First-principles data

amorphous InGaZnO4, O atom (bonded to 1 In, 1 Ga and 2 Zn; 3.91 Å from the defect) at interstitial H (charge -1; as a hydroxyl; nearest metals Ga at 2.4 Å, Ga at 2.5 Å, Ga at 2.7 Å, In at 2.8 Å and Ga at 2.9 Å) / r2SCAN (remark: such values missed their lab check; a learned potential made the glass; it may ionize in a larger cell; metals trap two of the electrons, and in HSE06 such forms are almost never as stable as charge +1) / quadrupole coupling C_Q of ¹⁷O: -2.79 MHz / field-gradient asymmetry η: 0.87
amorphous InGaZnO_x (In/Ga/Zn molar ratio 4/2/3), O atom (neighbours Zn at 1.96 Å (which has 4 O), Ga at 2.02 Å (3 O), Zn at 2.06 Å (4 O), In at 2.09 Å (6 O); 3.17 Å from the defect) at an O vacancy holding one H (charge -1; as H on metal; the missing O was bonded to 1 In, 1 Ga and 1 Zn; nearest metals Ga at 1.4 Å, In at 1.8 Å, Zn at 2.2 Å, In at 3.2 Å and Zn at 3.3 Å) / r2SCAN (remark: such values missed their lab check; a learned potential made the glass; it may ionize in a larger cell; metals trap two of the electrons, and in HSE06 such forms are almost never as stable as charge +1) / quadrupole coupling C_Q of ¹⁷O: 1.94 MHz / field-gradient asymmetry η: 0.73